Computed values

[DD-PBE0 on HSE06 geometries] monoclinic HfO2 [P21/c], vacancy of Hf, charge +1, spin 1/2, about C1 symmetry, nucleus: Hf with 7 O at 2.02 to 2.24 Å, 4.22 Å from the atom with the most spin (remark: a lower, rearranged state exists; the state is in doubt; the isotropic part lacks core polarization): isotropic component of the ¹⁷⁷Hf hyperfine tensor = 32.6 MHz, ¹⁷⁷Hf anisotropic hyperfine parameter b (A∥ = a + 2b) = 4.99 MHz
[PBEsol on HSE06 geometries] HfZrO4 [Pc], F on O's site next to a vacancy of O, polar orthorhombic phase, Hf and Zr in alternate (001) planes, charge 0, spin 1/2, on the O site with 2 Hf and 1 Zr at a mean 2.11 Å and the O site with 2 Hf and 2 Zr at a mean 2.19 Å, about C1 symmetry, nucleus: Hf with 5 O at 2.09 to 2.22 Å and 1 F at 2.19 Å, 3.21 Å from the atom with the most spin (remark: hardly checked against measurements for such a metal; the orbital term is left out, and may be large; the isotropic part lacks core polarization): isotropic component of the ¹⁷⁷Hf hyperfine tensor = -9.19 MHz, ¹⁷⁷Hf anisotropic hyperfine parameter b (A∥ = a + 2b) = 5.42 MHz